{"compound": "In2Cu7FeMg2", "space_group": "Cmm2, #35", "system": "close dopant pair", "method": "DFT-r2SCAN", "shortest Fe–Fe distance [Å]": 2.408}
{"compound": "FeZn5Mg2Se4Te4", "space_group": "Cm, #8", "system": "close dopant pair", "method": "DFT-r2SCAN", "shortest Fe–Fe distance [Å]": 3.995}